Simulation summary

pristine Co(0001), reaction MoCl5 → MoCl5* (between the inhibitors) at a full inhibitor layer of acetic acid (bound by AcOH → C2H3O2* + ½ H2; 6.8 per nm²), less one molecule per cell,, 1.47 nm² cell, gas at 10 Pa by transition-state theory on optB88-vdW//r2SCAN+rVV10 (remark: not checked against measurements; from a constrained structure, not a true saddle; other bonds change too; the adsorbed precursor is ionized, so this holds only at about one per cell; the inhibitors move aside, over an unknown barrier; the product can fall back, so it assumes a further step that takes 1 s; the top may be a constrained point on the way into the layer; with estimated vibrations) → log₁₀ of the net reaction rate per surface site (s⁻¹) at 250 °C, side reactions ignored 4.1, log₁₀ of the net reaction rate per surface site (s⁻¹) at 400 °C, side reactions ignored 3.1, log₁₀ of the net reaction rate per surface site (s⁻¹) at 550 °C, side reactions ignored 0.1